Simulation summary

HSE06 hybrid DFT predicts that Ca$_3$Hg$_2$As$_4$ in C2/m, #12 has a formation energy of -0.79 eV/atom.
r2SCAN+D3(BJ) gives C$_{16}$H$_{28}$N$_2$O$_2$Zn in C2, #5 a formation energy of -0.25 eV/atom.
r2SCAN meta-GGA gives Sr2GeS3 in C2/c a formation energy of -1.66 eV/atom.
GGA-PBEsol predicts that La$_3$FeO$_6$ in Cmc2$_1$, #36 (magnetic ordering: ferromagnetic) has a formation energy of -3.01 eV/atom.
GGA-PBEsol gives Co2Pt2Cu3 in C2/m a formation energy of 0.02 eV/atom.
GGA-PBEsol gives CaHgAs in P6$_3$/mmc, #194 a formation energy of -0.57 eV/atom.
HSE06 hybrid DFT gives Cu2CdGeSeS3 in Cm, No. 8 (Cm atomic arrangement with 50% mixed pairs) a formation energy of -0.49 eV/atom.
MACE-MPA-0 (machine-learned potential) gives Ca$_2$PdAu$_3$Al$_2$ in P3m1, #156 a formation energy of -0.71 eV/atom.
DFT-LDA predicts that MgCdPt$_4$Ga$_2$ in Cmmm, #65 (remark: doubtful: it includes the strain energy of another functional's geometry) has a formation energy of -0.57 eV/atom.
DFT-LDA predicts that BiAlF$_6$ in R$\bar{3}$, #148 has a formation energy of -3.15 eV/atom.
RPA@r2SCAN predicts that VWAl in P3m1, #156 has a formation energy of -0.13 eV/atom.
r2SCAN meta-GGA predicts that Ti$_3$Co$_4$ in I4/mmm, #139 has a formation energy of -0.24 eV/atom.
r2SCAN meta-GGA predicts that Ga4BAs4Sb in R3m has a formation energy of -0.17 eV/atom.
r2SCAN+rVV10 predicts that Sn$_2$HfSiO$_6$ in R3, #146 has a formation energy of -2.55 eV/atom.
r2SCAN meta-GGA predicts that VNi$_2$Pb in P2$_1$/m, #11 has a formation energy of 0.14 eV/atom.
rev-vdW-DF2 predicts that Ti4S2Se5Te in P3m1 has a formation energy of -1.18 eV/atom.
r2SCAN meta-GGA gives Hf4Fe4Cu2Rh2AlIn3 in Fmm2 (remark: not the ground state) a formation energy of -0.28 eV/atom.
PET-OMat-S (machine-learned potential) predicts that NaNbS$_2$ in P$\bar{6}$m2, #187 has a formation energy of -1.22 eV/atom.
When SnSe (Pnma) is measured, the formation enthalpy is -88.7 kJ/mol, or -0.46 eV/atom (298.15 K). DFT-LDA predicts that rocksalt stannous selenide in Fm$\bar{3}$m, #225 (initially in the B1 phase) (remark: doubtful: it includes the strain energy of another functional's geometry) has a formation energy of -0.42 eV/atom.
HSE06 hybrid DFT predicts that IrCoPb$_2$ in P4/mmm, #123 (remark: doubtful: it includes the strain energy of another functional's geometry) has a formation energy of 0.38 eV/atom.
r2SCAN+D3(BJ) gives Sc$_2$CI$_2$ in R$\bar{3}$m, #166 (input structure in space group C2/m) a formation energy of -1.28 eV/atom.
r2SCAN meta-GGA predicts that NiPt$_4$Ag$_3$ in P3m1, #156 (remark: doubtful: it includes the strain energy of another functional's geometry) has a formation energy of 0.06 eV/atom.
HSE06 hybrid DFT predicts that MnSnF$_6$ in P$\bar{1}$, #2 has a formation energy of -2.75 eV/atom.
GGA-PBEsol predicts that Cs$_4$BeAs$_2$ in R$\bar{3}$m, #166 has a formation energy of -0.40 eV/atom.